Simulation summary

| Compound | Space group | Case | Theory | Remark | Result |
|---|---|---|---|---|---|
| monoclinic silver(I) carbonate | - | Fe on the Ag site ($\mathrm{Fe_{Ag}}$), 1-in-12 replacement | DFT (PBEsol) | - | a 3.149 angstrom; lattice parameter b 9.608 angstrom; length of lattice vector c 4.888 angstrom; ⟨d⟩ from the doped site to its 3 NNs 2.024 angstrom; relative change in volume per atom -0.849 % |
| Nb2C | Pnma | - | r²SCAN-L | - | average DOS within approximately ±0.4 eV of the Fermi level 0.435 states/eV per atom |
| Ag2ZnSiS4 | Pc | Cu substituting for Zn, 1 in 4 | DFT (PBEsol) | - | energy of substitution 1.44 eV |
| ZnSr | - | (001) slab, thickness ≈ 12 Å, Si substituted for the outermost Zn | optB88-vdW | doubtful: the cells may differ in a second way, such as a distortion that only some of them made, so their differences needn't come from the stated change | work function 0.83 eV |
| Pb$_{3}$SrS$_{4}$ | Cmmm | neutral vacancy on the Pb sublattice ($\mathrm{V_{Pb}}$) (site 1 of 2), 32-atom supercell, referenced to the pure elements | hybrid DFT (HSE06) | doubtful: it includes the strain energy of another functional's geometry | E$_{form}$ 3.42 eV |
| Al$_{6}$CuAg | Fm-3m | - | TM | doubtful | average DOS within approximately ±0.4 eV of the Fermi level 0.394 states/eV per atom |
| Cd$_{11}$Eu | I4$_{1}$/amd | neutral He interstitial defect ($\mathrm{He_{i}}$), supercell size: 24 atoms | DFT (PBEsol) | doubtful | average DOS within approximately ±0.4 eV of the Fermi level 0.574 states/eV per atom |
| Mo$_{2}$TiS$_{3}$Se$_{3}$ | Cm | 2D sheet, 2-layer slab | rVV10 | - | cleavage energy 0.49 J/m^2 |
| Al$_{2}$VTi | P4/mmm | - | DFT (r2SCAN) | - | average volume per atom 15.0 A^3/atom |
| NiPdLaGe$_{2}$ | P4/nmm | - | optB88-vdW | doubtful: it includes the strain energy of another functional's geometry | E$_{f}$ -0.73 eV atom⁻¹ |
| Pd$_{2}$Zr | I4/mmm | neutral Pd-on-Zr antisite ($\mathrm{Pd_{Zr}}$), 27-atom cell, Pd-rich growth conditions | PET-OMAD-S (machine-learned potential) | doubtful | E$_{form}$ -0.93 eV |
| Ni$_{2}$Co$_{3}$Si$_{5}$ | P4/mmm | - | hybrid DFT (HSE06) | - | calculated band gap E$_{g}$ 0.00 eV |
| ordered Hf$_{0.4}$Zr$_{0.6}$C | C2/m | (100) facet, d$_{slab}$ = 9.5 Å | DFT (r2SCAN) | - | avg. NN distance r$_{NN}$ 2.199 angstrom; distance between the top and bottom atomic planes of the slab 8.246 angstrom; shortest interatomic distance 2.139 angstrom |
| In$_{8}$Te$_{2}$Se$_{3}$S$_{3}$ | Cm | 2D sheet, 2-layer slab | r²SCAN+D3(BJ)-ATM | - | hole effective mass (harmonic mean over directions) 0.323 mₑ |
| GaTi$_{4}$Ge$_{7}$ | C2 | Al on the Ge site ($\mathrm{Al_{Ge}}$) (site 1 of 5), 1-in-28 replacement | SevenNet-l3i5 (machine-learned potential) | - | energy of substitution -0.13 eV |
| TbGa2 | P6/mmm | (11-20) surface, 4.2 Å film | DFT (PBEsol) | - | avg. NN distance r$_{NN}$ 2.700 angstrom; distance between the top and bottom atomic planes of the slab 2.335 angstrom; shortest interatomic distance 2.520 angstrom |
| 2H-tantalum(IV) selenide | - | Sb on the Se site ($\mathrm{Sb_{Se}}$), x_Sb = 6.25% | r²SCAN+D3(BJ) | - | a 3.439 angstrom; length of lattice vector c 13.15 angstrom; ⟨d⟩ from the doped site to its 3 NNs 2.865 angstrom; relative change in volume per atom 0.861 % |
| scheelite-type zirconium orthogermanate | - | Ag on the Ge site ($\mathrm{Ag_{Ge}}$), 1-in-4 replacement | DFT (r2SCAN) | - | total magnetization of the cell 1 μB; maximum local spin moment 0.286 μB |
| Tl2Te3 | C2/m | - | DFT (PBEsol) | - | a 10.31 angstrom; lattice parameter b 8.128 angstrom; length of lattice vector c 4.268 angstrom |
| Ag2TeS2Se | Cmc21 | - | DFT-LDA | - | effective mass of electrons 1.28 mₑ |
| SnSSe | P6$_{3}$mc | Cl on the Se site ($\mathrm{Cl_{Se}}$), x_Cl = 25% | rev-vdW-DF2 | doubtful | total magnetization of the cell 0.312 μB; maximum local spin moment 0.088 μB |
| α-pentatantalum trisilicide | I4/mcm | - | r²SCAN+rVV10+SOC | - | average DOS within approximately ±0.4 eV of the Fermi level 0.345 states/eV per atom |
| PbCaSr$_{2}$Se$_{4}$ | P2/m | - | DD-r²SCANH | - | calculated band gap E$_{g}$ 3.33 eV |
| SnCs$_{2}$Cl$_{2}$At$_{2}$ | I4/mmm | Bi on the Sn site ($\mathrm{Bi_{Sn}}$), 1-in-5 replacement | SG4 | doubtful: it includes the strain energy of another functional's geometry | energy of substitution 1.29 eV |